Computed values

formula	system	functional	remark	energy as a hydroxyl beside two trapped electrons less that as a hydride (charge -1) [eV]
interstitial H in amorphous InGaZnO4 of low density (5.24 g/cm³)	mean over sites	HISS	a learned potential made the glass; not checked against measurements; some of its traps are shallow in r2SCAN, and may ionise in a larger cell	-0.48